When the reaction H* + H* → H2(g) (recombinative desorption) at two bonded surface atoms (Ga-H and As-H) on otherwise clean GaAs(110) under +3.0% in-plane strain (surface supercell of 1.44 nm²) is calculated with transition-state theory on RPBE//r²SCAN+rVV10 (remark: r2SCAN+rVV10 missed its lab check on barriers; a higher saddle may lie on the way), the log10 of the rate constant in s⁻¹ at 400 °C is 3.8, the log10 of the rate constant in s⁻¹ at 550 °C is 5.5 and the log10 of the rate constant in s⁻¹ at 700 °C is 6.7.
When the (01-12) surface plane of hexagonal aluminum nitride (P63mc, no. 186) (wurtzite, 18.3 Å thick slab, stepped cleavage in a 6.21 × 7.96 Å surface cell with a 67° cell angle, N atom 1.58 Å beneath the topmost atom of one of the two surfaces) is calculated with DFT-r2SCAN (remark: may depend on the slab's thickness), the partial charge from Bader analysis is -2.35 e and the minimum N-Al distance is 1.765 Å.
When an unsaturated bond on a Ge atom bonded to three other Ge atoms, close to the interface of Al2O3 on Ge(001) (0.7 Å into the Ge from interface 1, the upper (001) face of Ge against Al2O3, total charge 0, reaction: Ge-H + H′2 → Ge-H′ + HH′) is calculated with DFT-HSE06 (remark: one path at one site in one model; an end point may not be fully relaxed; the climb out of an intermediate well exceeds this barrier; more than one step, with one saddle converged; HSE06 and r2SCAN have different tops; not checked against measurements), the activation energy for the reverse reaction, Ea,r is 0.24 eV.
We ran DFT-r2SCAN on an O atom (bonded to 3 In; 3.19 Å from the defect) at an O vacancy with one H 2.6 Å away (charge -1; as H on metal; the missing O was bonded to 2 In and 1 Ga; the metals nearest to the vacant site are Ga at 1.6 Å, In at 1.9 Å, In at 2.0 Å, Ga at 3.6 Å and In at 3.7 Å) in amorphous indium gallium oxide with an atomic In:Ga ratio of 1:1 (remark: not checked against measurements; a learned potential made the glass; metals trap two of the electrons, and in HSE06 such forms are almost never as stable as charge +1; without the cell's charged background, about 0.2 eV higher per unit of positive charge; with the core hole its sign may differ) and found that its O 1s binding energy shift without final-state effects, relative to the O average in the defect-free film is -0.02 eV and its O 1s binding energy shift without final-state effects, relative to the same atom in the absence of the defect is -0.05 eV.
We ran HSE06 on r²SCAN geometries on a Zn atom (with a share of the trapped electrons; neighbours O at 1.94, 2.05 and 2.06 Å; nearest metal Zn at 2.52 Å; 2.62 Å from the defect) at interstitial H (charge -1; as a hydroxyl; nearest metals Ga at 2.2 Å, Ga at 2.5 Å, Zn at 2.6 Å, Zn at 2.6 Å and Zn at 2.9 Å) in amorphous gallium zinc oxide with an atomic Ga:Zn ratio of 1:5 (remark: such values missed their lab check; a learned potential made the glass; it may ionize in a larger cell; metals trap two of the electrons, and in HSE06 such forms are almost never as stable as charge +1) and found that its ⁶⁷Zn C_Q is -14.1 MHz and its ηQ is 0.52.
When Ru(acac)3 adsorbed on Ru(10-15) precovered with 4.1 CH3 per nm² (1.69 nm² cell, acac: acetylacetonate) is calculated with rev-vdW-DF2, the q_ads (Bader) is -1.26 e, the change in surface work function after adsorption is -0.74 eV and the largest harmonic frequency of the adsorbed species is 3142 cm-1.
When Si3H8* → SiH3SiH2SiH2* + H* on tetragonal WSi2(112), Si-terminated, 9.6 CO nm⁻² precoverage (A = 1.24 nm²) is calculated with harmonic transition-state theory on rev-vdW-DF2 (remark: this method missed its lab check on clean surfaces' barriers; the surface itself rearranges; the layer rearranges into a lower form than its reference; the layer has a lower arrangement that the search missed; counts from the reactant's rearranged layer; the top may be too high, as its layer is in a higher form than the reactant's; the search may have missed a lower arrangement of the layer; may include a further rebuilding of the surface; the layer is metastable; only an estimate, as no saddle converged), the log10(kf/s⁻¹) at 200 °C is -2.4, the log10(kf/s⁻¹) at 300 °C is 0.2 and the log10(kf/s⁻¹) at 400 °C is 2.1.
We ran DFT-r2SCAN on polar orthorhombic (Pca21) ZrO2 with N on 3.12% of the anion sites and H on 3.12% of the anion sites (stress-free, Zr32O60N2H2 cell, uniform polarization reversal through the tetragonal structure) (remark: the same calculation in r2SCAN+rVV10 missed its lab check; real films switch at far lower fields) and found that its intrinsic coercive field for forward switching, from the steepest slope of the energy path is 9.4 MV/cm and its backward-switching intrinsic Ec, from the steepest gradient of the energy–polarization path is 9.4 MV/cm.
When Mg_Ga–V_Ga in wurtzite gallium(III) nitride (net magnetization 1 μB (q = +1), 0 μB (q = 0)) is calculated with HISS (remark: from an extrapolated curve; such barriers missed their lab check, and real ones can be far lower), the classical barrier to hole trapping by the defect in charge state 0, from configuration-coordinate curves is 0.24 eV.
When an N atom (bonded to 2 C and In, and to Ga of the surface; one of 2 alike) of intact adsorbed In(NMe2)3 on amorphous InGaZnO4 with 6.9 OH per nm² (coverage 0.86 per nm²) is calculated with HSE06 ΔSCF on r²SCAN+rVV10 geometries (remark: its lab check passed, but had no case like this; one small patch, and a learned potential made the glass; the surface is metastable, as it has a lower form), the N 1s binding energy (referenced to the vacuum level of the adsorbate-free surface, calibrated to one measured line) is 404.02 eV.
When InAlP2 (P-4m2) with 3.12% C substitution for P (6.8×10²⁰ cm⁻³) (long-range-ordered alloy, regularly spaced neutral dopants, constrained to the pristine r2SCAN cell, no SO coupling) is calculated with LAK on r²SCAN geometries (remark: not checked against measurements), the rms hole–defect scattering matrix element of the dopant multiplied by supercell volume Ω, for q = 0.55 Å⁻¹ at 0.19 eV from the valence band maximum is 30 eV Å³.
We ran r²SCAN on HSE06 geometries on Ge_Ga–Zn_Ga in β-gallium(III) oxide (C2/m, no. 12) (charge +1, spin 1/2, on the Ga site with 4 O at a mean 1.84 Å and the Ga site with 4 O at a mean 1.84 Å, about C1 symmetry, nucleus: O with 2 Ga at 1.91 to 2.03 Å and 1 Zn at 2.01 Å, with the most spin) (remark: in a test radical the isotropic part was over 25% off the all-electron value) and found that its ¹⁷O A_iso is -95.7 MHz and its uniaxial hyperfine constant b of the oxygen-17 nucleus (A∥ = a + 2b) is -97.1 MHz.
We ran r²SCAN on r²SCAN+rVV10 geometries on the reaction Si-O + NH3 → Si-NH2 + H-O of one molecule with one Si-O bond in a-CaMgSi2O6 (at one 1.62 Å bond picked for a low transition state, with the attacked Si bonded to 4 O, and the leaving O to 1 Si, 2 Mg and 1 Ca at angles of 77°, 96° and 147° to the bond) (remark: the same calculation in r2SCAN+rVV10 missed its lab check on reaction energies; a learned potential made the glass; other bonds change too; the search is unsure in glasses with a metal; the attacked bond doesn't fully break) and found that its overall reaction energy from the free gas molecule and guest-free glass to the product (negative if downhill) is 1.00 eV.
We ran r²SCAN+rVV10//rev-vdW-DF2 on the reaction Ir(CH2CHCHCH2)(Cp)* → Ir(CH2CHCCH2)(Cp)* + H* on Ir(211) precovered with 5.5 H per nm² (A = 1.82 nm²) (remark: the same calculation in rev-vdW-DF2 missed its lab check on clean surfaces' barriers) and found that its transition-state energy relative to the adsorbed reactant is 0.82 eV and its saddle-point energy with respect to the gaseous reactant is -3.03 eV.
We ran DD-RSH-CAM on Sc on Al's site in GaAl7N8 (Cm) (an ordered alloy, on the 2a site with 4 N neighbours at a mean 1.90 Å) and found that its shortest Sc–N bond length, q = +1 is 2.01 Å, its off-center distance of the Sc dopant, charge state +1 is 0.09 Å, its shortest Sc–N bond length, q = 0 is 2.03 Å and its off-center distance of the Sc dopant, charge state 0 is 0.05 Å.
When the reaction HF(g) → HF(surface, split or whole) on HF/fluorinated anatase TiO2(001) at 3.1 HF per nm², with 4.7 terminal F per nm² (cell area 1.28 nm²) is calculated with rev-vdW-DF2//r²SCAN+rVV10 (remark: not checked against measurements; a rebuilt layer, which a real surface needn't reach), the cumulative average reaction energy up to this coverage, starting from zero is -1.11 eV and the avg. reaction energy, initial coverage 1.6 nm⁻², final coverage as stated is -1.10 eV.
When Re_Ti in antiferrodistortive STO (net magnetization 1 μB (q = +2), 2 μB (q = +1)) is calculated with HISS (remark: depends on the cell's size; may include a distortion of the host itself; such values missed their lab check), the full width at half maximum of the emission band at 0 K for hole capture at charge +1 is 0.61 eV.
We ran r²SCAN+rVV10 on Si(OEt)4 adsorbed on bare θ-TaN(0001), ending in Ta (coverage 1.12 per nm², intact) (remark: the surface is metastable, as it has a lower form; at best metastable, as a reacted form is lower in r2SCAN+rVV10) and found that its shortest interfacial H-Ta bond, adsorbate H to substrate Ta is 2.25 Å, its shortest interfacial O-Ta bond, adsorbate O to substrate Ta is 2.10 Å, its largest change in silicon-oxygen bond length on adsorption is 0.188 Å, its largest change in carbon-oxygen bond length on adsorption is 0.022 Å and its largest change in carbon-hydrogen bond length on adsorption is 0.020 Å.
We ran PBE0-D3(BJ)//ωB97X-D3(BJ) on the gas-phase protolysis Mo(CH2CHCH2)Cp(CO)2 + (CH3)2NNH2 → Mo(CH3N(CH3)NH)Cp(CO)2 + CH3CHCH2 (remark: the same calculation in ωB97M-V missed its lab check on transition metals' reaction enthalpies) and found that its ΔrH(298 K) is 8.1 kJ mol⁻¹.
We ran transition-state theory on HSE06-D3(BJ)//r²SCAN+rVV10 with a ωB97M-V cluster correction on the reaction B-O-H* + Ti(OMe)4 → B-O-Ti(OMe)3* + MeOH (next cycle's ligand exchange; following O-H* + BCl3 → O-BCl2* + HCl and then O-BCl2* + H2O → O-BCl(OH)* + HCl and then O-BCl(OH)* + H2O → O-B(OH)2* + HCl; the grafted B is bonded to one O of the surface) on α-cristobalite SiO2(101) with 4.9 single silanols per nm² (1.63 nm² cell) (remark: r2SCAN+rVV10 missed its lab check on barriers; the products lie above the transition state) and found that its log10 of the rate constant (s⁻¹) for reaction from the adsorbed state at 100 °C is 5.3, its log10 of the rate constant (s⁻¹) for reaction from the adsorbed state at 200 °C is 6.8, its log10 of the rate constant (s⁻¹) for reaction from the adsorbed state at 300 °C is 7.8 and its log10 of the rate constant (s⁻¹) for reaction from the adsorbed state at 400 °C is 8.5.
We ran r²SCAN with HSE06 band edges on interstitial Au in wurtzite BeO (P63mc) (remark: a lower state may be missing; spin-orbit coupling matters here, and is left out; less sure for a partly filled d or f shell; the carriers may be the host's own; the host's gap may be too narrow; the guest may have taken a host atom's site) and found that its transition level (+/−) above Ev is 5.95 eV and its transition level (+/−) below Ec is 3.62 eV.
When Hg_Mg in rock-salt magnesia (net magnetization 1 μB (q = -1), 0 μB (q = -2)) is calculated with HSE06 + one-dimensional multiphonon theory (remark: such values missed their lab check badly, and real capture can be far faster), the σn(T = 300 K) for direct multiphonon capture of an electron at a defect of charge -1 is 6.2e-16 cm², the σn(T = 150 K) for direct multiphonon capture of an electron at a defect of charge -1 is 1.7e-16 cm², the σn(T = 450 K) for direct multiphonon capture of an electron at a defect of charge -1 is 1.1e-15 cm², the direct multiphonon electron capture coefficient at 300 K for the defect in charge state -1 is 1.2e-08 cm³/s and the local Arrhenius activation energy of the electron-capture cross-section σn at about 300 K, trap charge -1 before capture is 0.04 eV.
We ran rev-vdW-DF2 on gaseous Pb(C12H28NP2Se2)2 (C12H28NP2Se2 has SMILES CC(C)P(=[Se])(N=P([Se-])(C(C)C)C(C)C)C(C)C) (from the crystal, s.g. C2/c, 4 f.u./primitive cell) and found that its dipole moment is 2.03 D and its d_avg(Pb–Se) is 2.938 Å.
When Ta on Fe's site in bcc Fe (Im-3m) is calculated with RPBE, the local magnetic moment on the solute atom is -0.6 Bohr magnetons and the defect-induced change in total magnetic moment is -3.3 Bohr magnetons.